Calculated properties

Calculations on interstitial H near the interface of SiO2 on Si0.5Ge0.5(001) strained to Si (5.4 Å into the amorphous SiO2 from interface 1, bonded to 1 O at charge +1, bonded to 1 Si at charge -1) with HSE06 (remark: one site in one model; one charge is only metastable; its depth differs with its charge; this method missed its lab check) yield a transition level above valence band of amorphous SiO2 (0/-1) of 4.23 eV and a transition level below conduction band of amorphous SiO2 (0/-1) of 3.25 eV.
With HSE06, we obtain for V_C near the interface of SiO2 on the 4H polytype of SiC, (1-100) face (on the 4H-SiC side, 2.1 Å from interface 2, site with 4 Si nearest neighbors) (remark: one site in one model; this method missed its lab check) a transition level above valence band of amorphous SiO2 (-1/-2) of 5.40 eV and a transition level below conduction band of amorphous SiO2 (-1/-2) of 2.07 eV.
Calculations on an O atom in an interstitial position near the boundary between orthorhombic HfO2(100) and amorphous SiO2 (0.5 Å into the amorphous SiO2 layer from interface #1, charge-+1 geometry bonded to 1 Hf + 1 O, charge--2 geometry bonded to 1 Hf + 1 Si) with HSE06 (remark: one site in one model; a metastable level; this method missed its lab check) yield a transition level above valence band of amorphous SiO2 (0/-1) of 3.03 eV, a transition level below conduction band of amorphous SiO2 (0/-1) of 4.45 eV, a transition level above valence band of orthorhombic HfO2 (-1/-2) of 1.54 eV, a transition level below conduction band of orthorhombic HfO2 (-1/-2) of 4.49 eV, a transition level above valence band of amorphous SiO2 (-1/-2) of 2.09 eV and a transition level below conduction band of amorphous SiO2 (-1/-2) of 5.38 eV.
Calculations on an N vacancy near the interface of SiO2 on the polar faces of GaN (5.9 Å into the GaN from interface 2, the N face, (000-1), of GaN against SiO2, at a site bonded to 4 Ga) with HSE06 (remark: one site in one model; this method missed its lab check) yield a transition level above valence band of amorphous SiO2 (0/-1) of 4.10 eV and a transition level below conduction band of amorphous SiO2 (0/-1) of 3.37 eV.
Calculations on an O vacancy near the nitrided SiO2/Si(001) interface (within a-SiO2, 1.1 Å beyond interface 1, first shell of 2 Si) with HSE06 (remark: one site in one model; one charge is only metastable; this method missed its lab check) yield a transition level above valence band of amorphous SiO2 (+2/0) of 2.49 eV, a transition level below conduction band of amorphous SiO2 (+2/0) of 4.98 eV, a transition level above valence band of Si (+1/0) of -2.38 eV, a transition level below conduction band of Si (+1/0) of 3.50 eV, a transition level above valence band of amorphous SiO2 (+1/0) of 1.43 eV and a transition level below conduction band of amorphous SiO2 (+1/0) of 6.04 eV.